First-principles data

- Ba2PdO4 (Cmmm): B3LYP+SOC volume 19.9 Å³ per atom
- Hf4ZnP (I422): r²SCAN volume 18.5 Å³ per atom
- TiCrRu2Ir4 (P4/mmm): HSE06 volume 13.6 Å³ per atom
- ZrTiPd (P4/nmm): r²SCAN volume 18.0 Å³ per atom
- Rb2CaCd2O4 (C2/m): PBEsol volume 18.4 Å³ per atom
- Sc2Ti3N4 (P-3m1): PBEsol volume 11.0 Å³ per atom
- K2MgZnF6 (Fm-3m): r²SCAN volume 12.9 Å³ per atom
- TiRuPtAl (P4mm): PBEsol volume 14.2 Å³ per atom